Computed values

When Cl on C's site next to interstitial C in 4H-SiC (space group P63mc) (on the hexagonal site of C, net spin 0 μB at charge +1 and 1 μB at charge 0, in a metastable form at charge +1) is calculated with r2SCAN + one-dimensional multiphonon theory with HSE06 coupling (remark: it has rearranged away from the named sites; other routes probably dominate; such values missed their lab check badly, and real capture can be far faster), the σ_p(T = 300 K) for direct multiphonon capture of a hole at a defect of charge 0 is 5.4e-22 cm².
We ran r2SCAN + one-dimensional multiphonon theory with HSE06 coupling on a beryllium dopant on a gallium site in β-gallium sesquioxide (space group C2/m) (at the Ga site with 4 O neighbors (average distance 1.84 Å), spin moment 1 μB in the 0 charge state and 0 μB in the -1 charge state) (remark: such values missed their lab check badly, and real capture can be far faster) and found that its σ_n (direct multiphonon, 300 K, q = 0) is 1.2e-20 cm².